DFT results

Compound; Symmetry; Case; Functional; Remark; Result; observed
tetragonal Ta2MoCo; P4/mmm, no. 123; -; r2SCAN; -; "near-Fermi-level density of states (DOS, window half-width ≈ 0.2 eV) 0.754 states/eV per atom; average Fermi velocity 3.545 10⁵ m/s"; -
tetragonal YNi2Al2; I4/mmm, no. 139; -; PBEsol+DMFT; -; "largest local d moment surviving at long times in the paramagnet 0.056 Bohr magnetons; largest unscreened (instantaneous) d-shell local moment 0.986 Bohr magnetons; ratio of the quasiparticle effective mass to the band mass 1.140"; -
hexagonal ScCo2; P63/mmc, no. 194; -; PBEsol; -; net spin moment 0.31 μB/atom; -
Zn3SbI3; Pm; -; HSE12; -; "calculated maximum bandgap in the neighbourhood of the Fermi energy 2.099 eV; calculated energy separation between the highest filled and lowest empty states 2.099 eV"; -
monoclinic Hg4SiSe6; Cc, no. 9; Bi at the Si position, 1-in-4 replacement; r2SCAN; doubtful: it includes the strain energy of another functional's geometry; ΔE_sub 2.12 eV; -
trigonal Hf3SnS4Se4; P3m1, no. 156; Br at the S position (site 2 of 4), 1-in-12 replacement; rev-vdW-DF2; -; ΔE_sub 0.31 eV; -
hexagonal perovskite Ba5Ta4O15; -; -; HISS; -; "calculated maximum bandgap in the neighbourhood of the Fermi energy 5.394 eV; calculated energy separation between the highest filled and lowest empty states 5.394 eV"; band gap 3.9 eV (layered perovskite type, powder)
tetragonal PtNi8(100) surface; I4/mmm, no. 139; film 11.2 angstroms in thickness; r2SCAN; -; net spin moment 0.75 μB/atom; -